Computed values

We ran HSE06 hybrid DFT on cubic lead zirconium oxide [Pm-3m] and found that its HSE06 Fermi surface complexity factor for electrons is 3.1, its HSE06 conduction-band effective mass in the light-mass direction is 0.32 m_e, its HSE06 electron effective mass along the heaviest direction is 0.32 m_e, its HSE06 minimum direct CB1–CB2 splitting near the CBM is 1.93 eV, its assured electron Fermi-surface complexity factor Nv*K* at the HSE06 level is 3.1 and its assured electron density-of-states effective mass (HSE06) is 0.68 m_e.
When Pt2Bi3Sb (100) [P2_1] is calculated with r2SCAN+rVV10, the work function φ is 4.31 eV.
When high-pressure clinoenstatite (MgSiO3) [C2/c] is calculated with r2SCAN meta-GGA, the shear modulus of elasticity is 84 GPa and the Young modulus is 205 GPa. Experimentally, MgSiO3 (enstatite, orthorhombic pyroxene) has a shear modulus of 75.7 GPa (298 K, isotropic average). Experimentally, MgSiO3 (phase not stated) has a Young's modulus of 90 GPa (ceramic).
When DyMn2SiC [Cmcm] is calculated with r2SCAN meta-GGA, the noncollinear stabilization energy relative to the most stable collinear configuration is 20.2 meV per magnetic atom, the stabilisation energy of non-collinear magnetic order at fixed crystal structure is 26.6 meV per magnetic atom, the energy lowering from the most stable planar or collinear to a non-coplanar spin structure is 0.0 meV per magnetic atom, the energy gain ΔE of the lowest spin order identified, collinear or noncollinear, vs. the candidate's own order is 20.2 meV per magnetic atom, the angle between moments on the nearest non-collinearly aligned neighbours is 97 deg and the stabilization energy of the lowest collinear or noncollinear state relative to the ferromagnet is 43 meV per magnetic atom.
We ran r2SCAN meta-GGA on VW4Mo4 (001) [Fmmm] and found that its r²SCAN adsorption energy of O is -1.75 eV, its r²SCAN adsorption energy of C is 1.34 eV and its r²SCAN adsorption energy difference ΔE_C* − ΔE_O* is 3.089 eV.
When Mg2PtSn [P6_3/mmc] is calculated with r2SCAN meta-GGA, the shear modulus of elasticity is 41 GPa and the Young modulus is 108 GPa.
When In2(CN2)3 [R-3c] is calculated with r2SCAN (on a learned potential's structures, which DFT didn't relax again where its forces were small, with any size correction from that potential's own relaxations), the copper interstitial migration energy along the most favorable pathway is 1.213 eV.
We ran r2SCAN+rVV10 on CdBe2Te3 [Fdd2] and found that its cell volume per atom is 26.0 Å³ per atom.